Computed values

[GGA-PBEsol] SrLaIn [P63/mmc]: lowest zone-center optical phonon frequency (negative if imaginary) = 53.29 1/cm
[GGA-PBEsol] V5Ru2Fe [I4/mmm], (100) surface, 6.2 Å film: work function Φ = 4.81 eV
[LDA] rhombohedral Hf2Zr2Ti3N7 [R3m, no. 160], lead-on-titanium substitution (site 3 of 3), doped with 11.1% lead: density of states within about 0.4 eV of the Fermi energy = 0.349 states/eV per atom
[r2SCAN-L] tetragonal Sr2MgAg4Ga3 [P-4m2, no. 115], neutral vacant gallium site (4-fold site), 30-atom supercell, elemental reference states (remark: doubtful: it includes the strain energy of another functional's geometry): formation energy = 1.22 eV
[r²SCAN] orthorhombic Ta2NbN3 [Amm2, no. 38]: density of states within about 0.4 eV of the Fermi energy = 0.065 states/eV per atom
[PBEsol+DMFT] tetragonal MnFe2Al [I4/mmm, no. 139], arsenic-on-aluminum substitution, on 1 of 8 sublattice sites: max. long-lived d moment (PM state) = 2.696 μB, highest instantaneous on-site magnetic moment of the d electrons = 3.093 μB
[DD-RSH-CAM] Mg2SiO4 [Fd-3m], Co substituting for Mg, 1 in 16: computed gap between the highest occupied and lowest unoccupied levels = 0.000 eV, total magnetization of the cell = 3 μB, largest local spin magnetic moment μ_spin = 2.791 μB
[r²SCAN] (110)-oriented cubic Eu2RuH6 surface [Fm-3m, no. 225], 10.4 Å thick film: net magnetization = 1.56 μB/atom
[rVV10] tetragonal Nb3Si2 [P4/mbm, no. 127], platinum-on-silicon substitution, on 1 of 12 sublattice sites: density of states within about 0.4 eV of the Fermi energy = 0.518 states/eV per atom
[r²SCAN] Ge4SeTe3 [Cm]: unit-cell edge length a = 7.728 Å, cell parameter along the b axis = 4.127 Å, c = 13.91 Å
[HSE06+D3(BJ)] orthorhombic InAlSe3 [Cmc21, no. 36], neutral selenium-on-aluminum antisite defect, 30-atom supercell: computed width of the largest electronic gap close to EF = 0.951 eV, computed gap between the highest occupied and lowest unoccupied levels = 0.951 eV, total magnetization of the cell = 1 μB, largest local spin magnetic moment μ_spin = 0.346 μB
[GGA-PBEsol] orthorhombic ordered Cd0.5Hg0.5Se0.25Te0.75 [Amm2, no. 38]: computed gap between the highest occupied and lowest unoccupied levels = 0.000 eV
[HSE06] cubic ordered Ba0.5Ca0.5Mg0.5Zn0.5 [F-43m, no. 216], neutral magnesium-on-calcium antisite defect, 32-atom supercell, elemental reference states (remark: doubtful: it includes the strain energy of another functional's geometry): formation energy = 0.35 eV
[HSE06] orthorhombic ordered TiSbTe0.5Se0.5 [Imm2, no. 44]: computed Eg = 0.00 eV
[r2SCAN+SOC] monoclinic Ca4Ag3PdZn2 [C2, no. 5] (remark: doubtful: it includes the strain energy of another functional's geometry): heat of formation = -0.39 eV/atom
[LDA] hexagonal LaMn6Sn4Ge2 [P6/mmm, no. 191]: density of states within about 0.4 eV of the Fermi energy = 0.624 states/eV per atom, DOS spin polarization near EF = -13.14 %, largest local spin magnetic moment μ_spin = 2.465 μB
[r2SCAN+SOC] (110)-oriented tetragonal SrY4In5 surface [P4/mmm, no. 123], 10.6 Å thick film: work function Φ = 3.48 eV
[HSE06] LiNbO3-type ZnGeO3: computed width of the largest electronic gap close to EF = 3.683 eV, computed gap between the highest occupied and lowest unoccupied levels = 3.683 eV
[r²SCAN] (010)-oriented orthorhombic FrZnI3 surface [Cmc21, no. 36], 22.1 Å thick film: ionization energy = 6.18 eV
[GGA-PBEsol] Sc2Rh4Pt2B [I4/mmm], (101) surface, 13.8 Å film: work function Φ = 4.96 eV
[GGA-PBEsol] tetragonal HfNi2Si2 [I4/mmm, no. 139], manganese-on-nickel substitution, on 1 of 10 sublattice sites: density of states within about 0.4 eV of the Fermi energy = 0.557 states/eV per atom
[HSE06] (010)-oriented orthorhombic Ti2Ru surface [Cmcm, no. 63], 13.2 Å thick film: work function Φ = 4.29 eV
[MACE-MPA-0 (machine-learned potential)] rhombohedral InGaAl5P7 [R3m, no. 160], neutral vacant phosphorus site (site 4 of 7), 42-atom supercell, elemental reference states: formation energy = 3.59 eV
[TPSS] monoclinic ZnAl4O7 [C2/c, no. 15], neutral vacant aluminum site (site 2 of 2), 48-atom supercell, elemental reference states (remark: doubtful: it includes the strain energy of another functional's geometry): formation energy = 12.55 eV